Computed values

Task: estimate the HSE06 hybrid DFT result for tetragonal Tl₂ZnF₄ (I4/mmm, #139) ((001) biaxial strain, ε = +2%).
Answer: computed Eg 4.99 eV

Q: What does HSE06 hybrid DFT give for trigonal Ce₂AgAuSn₂ (P3m1, #156)?
A: The computed Eg is 0.00 eV.